DFT results

a-InGaZnO4 at a low density of 5.53 g/cm³, O atom (bonded to 4 In; to 3 In and 1 Ga without the defect; 2.97 Å from the defect) at interstitial H (charge -1; as H on metal; nearest metals In at 1.7 Å, Zn at 2.7 Å, In at 2.7 Å, Zn at 3.9 Å and Ga at 3.9 Å) | LAK on r2SCAN geometries (remark: such values missed their lab check; a learned potential made the glass; usually not the lowest form at this charge; includes a lasting rearrangement of the glass) | quadrupole coupling C_Q of ¹⁷O -3.28 MHz
a-In–Ga–Zn–O with cation ratio In:Ga:Zn = 3:1:2, O atom (bonded to 1 In and 2 Ga; 2.74 Å from the defect) at an O vacancy (charge 0; the missing O was bonded to 2 In, 1 Ga and 1 Zn; nearest metals In at 1.5 Å, In at 1.7 Å, Ga at 2.3 Å, Zn at 2.9 Å and Ga at 3.4 Å) | HSE06 on r2SCAN geometries (remark: such values missed their lab check; a learned potential made the glass; includes a lasting rearrangement of the glass) | quadrupole coupling C_Q of ¹⁷O 5.77 MHz